First-principles data

perturbation theory for the dielectric response (r2SCAN) predicts that RbLuZnSe3 (space group Cmcm, no. 63) has an electronic permittivity behind the polarons of 5.09.

r2SCAN, for the best-conducting or the mean polarisation predicts that MnAl2Si (space group P63/mmc, no. 194) (remark: above a zero of ε1 at 1.33 eV that is too damped to count) has an energy of the lowest plasmon for the best-conducting or the mean polarisation of 19.27 eV.

r2SCAN meta-GGA predicts that spinel ZnSc2O4 has a density of 4.38 g/cm³, an energy above competing phases of 40 meV/atom and a cohesive energy of 6.15 eV/atom.

r2SCAN meta-GGA predicts that a (101)-oriented surface of Ti2P (space group Pnma, no. 62) has a work function of 4.02 eV.

r2SCAN with the gap of HSE06, with independent particles predicts that wolframite-type scandium niobate has a film's extinction coefficient k at 193 nm of 1.22 and a film's refractive index n at 193 nm of 2.89.

r2SCAN meta-GGA gives Ta3Mo (space group Immm, no. 71) a bulk modulus of 218 GPa.

r2SCAN meta-GGA gives a (11-21)-oriented surface of Fe2Co3Ga (space group P-3m1, no. 164) a surface energy of 2.59 J/m².

r2SCAN meta-GGA gives a (10-13)-oriented surface of Mg2Ni3Zn (space group P63/mmc, no. 194) (spin-restricted) a surface energy of 1.61 J/m².